1. H adatom on Ru(0001) precovered with 9.8 F atoms per nm², 1.02 nm² surface supercell: rev-vdW-DF2 shortest H–Ru bond length between adsorbate and surface 1.87 Å